Relaxed structures from a DFT study of these cases:
- cleavage on the (110) plane of NiGa (Pm-3m)
- the (110) surface of NiGa (Pm-3m); cut between atomic planes 2.03 Å apart, with Ni and Ga outermost on both sides

They can include metastable forms, forms that only their symmetry keeps from distorting, and reference structures, such as a clean host or a free molecule. Many lattices were held, and may come from another functional. Learned potentials proposed many of the starting structures, and made any amorphous part.

A slab (8 Ga and 8 Ni atoms), relaxed in r2SCAN with the first 4 atoms held:
16
Lattice="2.8778 0 0 0 4.0698 0 0 0 26.7" pbc="T T F"
Ga 1.439 0 12.355
Ni 0 2.035 12.355
Ni 0 0 14.39
Ga 1.439 2.035 14.39
Ga 1.442 2.062 6.111
Ni 0.002 0.027 6.347
Ga 1.44 0.019 8.268
Ni 2.876 2.054 8.336
Ga 1.439 2.032 10.335
Ni 2.875 4.063 10.31
Ni 0 2.019 16.436
Ga 1.437 4.054 16.414
Ni 2.873 4.038 18.415
Ga 1.435 2.005 18.472
Ni 2.871 2.008 20.392
Ga 1.434 4.042 20.637
